Simulation summary

Q: What does r2SCAN give for Zn4CdSe4S in Imm2, no. 44?
A: The refractive index n_a (E ∥ a) is 2.497, the refractive index for light polarized along the b axis is 2.497 and the refractive index for light polarized along the c axis is 2.501.

Q: What does r2SCAN give for ZnO in R3m, no. 160?
A: The ordinary refractive index is 2.099 and the refractive index for light polarized along the c axis is 2.109.
Experiment gives ZnO (wurtzite, P63mc) a refractive index of 2 (in the basal plane, wavelength within 546-633 nm). Experiment gives ZnO (zincite, P63mc) a refractive index of 2.029 (at 589 nm, along c, natural mineral, contains Mn).

Q: What does r2SCAN give for beta-SeO2 in Pmc2_1, no. 26?
A: The refractive index n_a (E ∥ a) is 2.161, the refractive index for light polarized along the b axis is 1.968 and the refractive index for light polarized along the c axis is 1.846.
In the lab, SeO2 (P42/mbc) shows a refractive index of 1.76 (at 589 nm, in the basal plane) and a refractive index of 1.76 (at 589 nm).

Task: estimate the r2SCAN result for Mg2PO4Cl in Pna2_1, no. 33.
Answer: refractive index n_a (E ∥ a) 1.618, refractive index for light polarized along the b axis 1.632 and refractive index for light polarized along the c axis 1.622

Task: estimate the r2SCAN result for YCO3F in P-62m, no. 189.
Answer: ordinary refractive index 1.714 and refractive index for light polarized along the c axis 1.825

Q: What does r2SCAN give for Ag2AsOF5 in Imm2?
A: The refractive index n_a (E ∥ a) is 1.514, the refractive index for light polarized along the b axis is 1.553 and the refractive index for light polarized along the c axis is 1.554.

Q: What does r2SCAN give for LiC3O3N3H3Cl in R3m, no. 160?
A: The ordinary refractive index is 1.691 and the refractive index for light polarized along the c axis is 1.413.

Task: estimate the r²SCAN and r²SCAN+rVV10 result for BaSrMgSb2 in Cmc21.
Answer: refractive index n_a (E ∥ a) 2.984, refractive index for light polarized along the b axis 2.937 and refractive index for light polarized along the c axis 2.915

Task: estimate the r2SCAN result for Lu4Ba3O9 in R32, no. 155.
Answer: ordinary refractive index 1.992 and refractive index for light polarized along the c axis 2.035

Task: estimate the r²SCAN and r²SCAN+rVV10 result for Sn3Sr14As12 in R3, no. 146.
Answer: ordinary refractive index 3.088 and refractive index for light polarized along the c axis 3.050

Task: estimate the r2SCAN result for GaInSiF6 in P3m1, no. 156.
Answer: ordinary refractive index 1.705 and refractive index for light polarized along the c axis 1.660

Q: What does r2SCAN give for gamma-Sr2GeSe4?
A: The refractive index n_a (E ∥ a) is 2.349, the refractive index for light polarized along the b axis is 2.313 and the refractive index for light polarized along the c axis is 2.393.

Q: What does r2SCAN give for CdMgTe2 in Pmn2_1, no. 31?
A: The refractive index n_a (E ∥ a) is 2.449, the refractive index for light polarized along the b axis is 2.435 and the refractive index for light polarized along the c axis is 2.458.

Task: estimate the r²SCAN and r²SCAN+rVV10 result for BeZnTe2 in I-42d, no. 122.
Answer: ordinary refractive index 2.731 and refractive index for light polarized along the c axis 2.699

Q: What does r2SCAN give for Ga3AsSe3 in Cm, no. 8?
A: The n for E ∥ (θ = 48° from z, φ = 0° from x) is 2.790, the n for E ∥ (θ = 42° from z, φ = 180° from x) is 2.815 and the refractive index for light polarized along the b axis is 2.851.

Task: estimate the r2SCAN result for ZrSrTeO6 in P312, no. 149.
Answer: ordinary refractive index 1.923 and refractive index for light polarized along the c axis 1.688

Q: What does r2SCAN give for AlCuGeS4 in I-4, no. 82?
A: The ordinary refractive index is 2.447 and the refractive index for light polarized along the c axis is 2.526.

Task: estimate the r2SCAN result for Na2Ga2GeS6 in Fdd2.
Answer: refractive index n_a (E ∥ a) 2.089, refractive index for light polarized along the b axis 2.116 and refractive index for light polarized along the c axis 1.994

Task: estimate the r2SCAN result for MoW3Se8 in P-6m2, no. 187.
Answer: ordinary refractive index 3.848 and refractive index for light polarized along the c axis 2.536

Q: What does r2SCAN give for Rb2TeSe2 in Cmc2_1, no. 36?
A: The refractive index n_a (E ∥ a) is 2.894, the refractive index for light polarized along the b axis is 1.908 and the refractive index for light polarized along the c axis is 2.679.

Task: estimate the r2SCAN result for Al2CO in I-42d, no. 122.
Answer: ordinary refractive index 2.265 and refractive index for light polarized along the c axis 2.228
As measured, Al2CO (hexagonal, P63mc) has a refractive index of 2.11 (at 589 nm, in the basal plane) and a refractive index of 2.16 (at 589 nm, along c).

Task: estimate the r²SCAN and r²SCAN+rVV10 result for Hg2MgS3 in Cmc2_1, no. 36.
Answer: refractive index n_a (E ∥ a) 2.492, refractive index for light polarized along the b axis 2.502 and refractive index for light polarized along the c axis 2.521

Q: What does r2SCAN give for AgB3O5 in Pna2_1, no. 33?
A: The refractive index n_a (E ∥ a) is 1.818, the refractive index for light polarized along the b axis is 1.836 and the refractive index for light polarized along the c axis is 1.773.

Q: What does r2SCAN give for tetragonal BaTiO3 in P4mm?
A: The ordinary refractive index is 2.386 and the refractive index for light polarized along the c axis is 2.233.
Experimentally, it has a refractive index of 2.42 (tetragonal, single crystal, at 630 nm, in the basal plane, 298 K) and a refractive index of 2.4 (at 500 nm, along c).